{"compound": "tetragonal Ag2Cu3", "space_group": "P4/nmm", "method": "r2SCAN meta-GGA", "remark": "metallic, and in good metals electrons carry most of the heat", "ratio of bulk modulus to shear modulus": 3.89, "vl [km s⁻¹]": 4.20, "transverse sound velocity [km s⁻¹]": 1.84, "mean sound velocity vm [km s⁻¹]": 2.07, "ΘD [K]": 257, "lower limit of lattice thermal conductivity [W/(m·K)]": 0.76}